## C (0001) (P63/mmc)/ScAlN2 (010) (Pmc21) [wurtzite (10-10)] junction
r²SCAN+rVV10 results
closest atomic contact across the interface: 2.87 Å
interface dipole: 0.79 eV

## Si (001)/TiSi interface, with Ca segregated at the interface
r2SCAN meta-GGA results
areal energy density of the interface: 1.33 J/m^2